First-principles data

| crystal | symmetry | system | method | remark | result |
|---|---|---|---|---|---|
| Ta3NbMoS10 | Cm | Se substituting for S (site 7 of 10), 1 in 30 | r²SCAN+D3(BJ) | doubtful: the average over energy may be far from the value at the Fermi level itself, and can even change the other way | density of states within about 0.4 eV of the Fermi level 0.516 states/eV per atom |
| ordered Zr0.75Ti0.25SiO4 | C2 | - | rigid-ion Morse (force field) | - | bulk modulus 232 GPa |
| Fe2PtNi | I-4m2 | (100) slab, 5.5-Å-thick slab | HSEsol | - | computed band gap 0.0 eV |
| YCuW2O8 | P2/c | Ni_Cu center, site fraction 1/4 | r2SCAN | - | substitution energy 0.3 eV |
| Ba3Mg2As4 | C2/m | (010) slab, 9.1-Å-thick slab | HSEsol | - | computed smallest direct gap 0.761 eV |
| BaSrPtZn | R3m | - | HSE12 | - | density of states within about 0.4 eV of the Fermi level 0.541 states/eV per atom |
| BaFeRhAs2 | I-4m2 | V_Fe⁰ center, 25-atom supercell | r2SCAN | - | density of states within about 0.4 eV of the Fermi level 0.548 states/eV per atom |
| monoclinic zinc diarsenide | - | Mn_Zn center (site 1 of 2), site fraction 1/8 | PET-OMat-S+D3(BJ) (machine-learned potential) | - | substitution energy 0.7 eV |
| Co2Pd3Ni3 | Cm | V_Pd⁰ center (next to 2 Co, 6 Ni and 4 Pd), 24-site supercell, all Δμ = 0 relative to the elemental phases | SOGGA | doubtful: it includes the strain energy of another functional's geometry | formation energy 2.1 eV |
| InGaAlSb3 | Pm | neutral In-on-Ga antisite (site 1 of 2), 48-atom cell, from the pure elements | r²SCAN+rVV10 | - | formation energy 0.0 eV |
| LaAg3Al | I4mm | (100) slab, 4.3-Å-thick slab | PBEsol | - | work function 3.8 eV |
| InGa5Te3Se3 | Cm | 2D slab, 2-layer | vdW-DF-cx | doubtful | electron affinity 3.8 eV |
| Hf7NbRh2Zn2 | I4/mmm | widely separated impurity pair | GAM | doubtful: it includes the strain energy of another functional's geometry | interaction energy of the pair (negative for attraction) 0.005 eV |
| Zn2YIn3Ge2N8 | C2 | - | r2SCAN | - | onset of strong absorption (10 per μm) 2.804 eV; reflectance at 589 nm 20.13 %; refractive index at 589 nm 2.583; extinction coefficient at 589 nm 0.311; refractive index at 193 nm 2.300; extinction coefficient at 193 nm 1.421 |
| Y2IrSi2 | - | (100) film, about 13 Å thick (on the ordered crystal's own axes), with Lu for the outermost Y | r2SCAN | - | work function 3.6 eV |
| SrIr2As2 | I4/mmm | (100) slab, 4.0-Å-thick slab | HSE06 | doubtful: it includes the strain energy of another functional's geometry | surface energy 1.0 J/m2 |